* Sc3ZnS (Cmcm): vdW-DF2 (remark: doubtful: it includes the strain energy of another functional's geometry) ΔEf -0.91 eV/atom
* orthorhombic calcium zirconium trioxide (Pnma), 8 GPa: DD-r2SCANH theoretical minimum direct energy gap 6.592 eV
* Hg5PbS3Se3 (P3m1): PET-OMat-S (machine-learned potential) ΔEf -0.18 eV/atom
* ordered Sn0.5Ge0.25Si0.25O2 (I-4), lattice fixed to that of Ti2GeSiO8: DFT-r2SCAN (remark: doubtful) hole effective mass (harmonic mean over directions) 7.608 m_e
* BaMg5Ga2 (Immm): PBEsol+SOC theoretical E_gap 0.00 eV
* In2NAs (R3m): vdW-DF-cx mean density of states in a window of roughly ±0.2 eV centred on EF 0.199 states/eV per atom
* MnPt2Sn (Fm-3m): DFT-r2SCAN theoretical density 14.15 g/cm^3, ⟨dNN⟩ 2.780 Å, lattice constant a 6.421 Å, average distance from the Pt site to its 8 nearest neighbors 2.780 Å
* In3Ga2BSb6 (P3m1): DFT-HSE06 theoretical E_gap 0.00 eV
* BaAg2Si (P6_3/mmc): PET-MAD-S 1.6 (machine-learned potential) (remark: without LO-TO splitting) highest phonon wavenumber at q = 0 (without LO–TO splitting) 208 cm-1
* FeCo4Pt8 (C2/m), 8 GPa: HISS net spin moment 1.14 μB/atom
* CoCuAl (I4mm): BEEF-vdW ΔEf -0.20 eV/atom
* CsScS2 (R-3m): MACE-MPA-0 (machine-learned potential) bulk modulus B0 44 GPa